- Sn2Mg2PAs3 (C2), N_P center, 1 of 4 replaced: r²SCAN computed largest eigenvalue gap in the neighborhood of the Fermi level 0.823 eV, computed energy of the lowest unoccupied state relative to the highest occupied state 0.823 eV